First-principles data

Within DFT-PBEsol, Ni1 Si2 Sr1 (C2/m) is found to have an average volume per atom of 18.5 Å³ per atom.
Within hybrid DFT (HSE06), Al2 Ni1 (Cmcm) is found to have an average volume per atom of 13.2 Å³ per atom.
TaZrN2 (P-62m) was studied in DFT (LDA), where its average volume per atom equals 11.1 Å³ per atom.
Mg1 Pb2 S1 Se2 (Imm2) (+0.75% [100] uniaxial strain) was studied in PET-OMat-S (machine-learned potential), where its average volume per atom equals 26.1 Å³ per atom.
Cu2 Lu2 S5 Se1 Sr2 (Cm) was studied in hybrid DFT (HSE06), where its average volume per atom equals 21.6 Å³ per atom.
HfZrAu2 (Pmmm) was studied in DFT (LDA), where its average volume per atom equals 18.2 Å³ per atom.
Within r²SCAN+rVV10, yttrium oxyselenide (Y₂O₂Se) (P3̄m1) is found to have an average volume per atom of 17.1 Å³ per atom.
Within optB88-vdW, MoSi2-type AlAu₂ is found to have an average volume per atom of 16.9 Å³ per atom.